First-principles data

At the LDA level, orthorhombic Ag₂Se (#19) (+1.5% (001) biaxial strain) (remark: doubtful: it relaxed to a cell whose proportions differ from the given one's by over 8%) shows an E_strained − E_unstrained of 2.507 meV per atom and a ⟨σ∥⟩ (tension positive) of 1.454 GPa.